According to rev-vdW-DF2, the surface reaction CHCHCCCHCHCCH_ads → CHCCHCHCC_ads + C₂H₂_ads over Rh(100) has a C···C distance in the TS, breaking bond of 1.81 Å, a ν‡ (magnitude of the imaginary frequency, fixed slab) of 392 1/cm, a net QTAIM charge on the adsorbate in the transition state of -0.96 e and a ZPE difference between transition state and initial state of -0.07 eV.

According to rev-vdW-DF2, the dissociation of adsorbed CH₂CC into adsorbed CH₂ and C2 on the Al-terminated Ni₂Al₃(101̄1) surface has a C···C distance in the TS, breaking bond of 2.08 Å, a ν‡ (magnitude of the imaginary frequency, fixed slab) of 368 1/cm and a ZPE difference between transition state and initial state of -0.09 eV.

According to rev-vdW-DF2, the reaction C2* → 2 C* on Al/Cu-terminated η2-CuAl(001) (axes b < c < a) (remark: the surface itself rearranges) has a C···C distance in the TS, breaking bond of 2.15 Å, a ν‡ (magnitude of the imaginary frequency, fixed slab) of 309 1/cm, a net QTAIM charge on the adsorbate in the transition state of -3.25 e and a ZPE difference between transition state and initial state of -0.08 eV.

At the rev-vdW-DF2 level, the reaction CHCN* → CH* + CN* on Ni/Si-terminated NiSi(010) (axes b < a < c) shows a C···C distance in the TS, breaking bond of 1.93 Å, a ν‡ (magnitude of the imaginary frequency, fixed slab) of 334 1/cm, a net QTAIM charge on the adsorbate in the transition state of -2.17 e and a ZPE difference between transition state and initial state of -0.06 eV.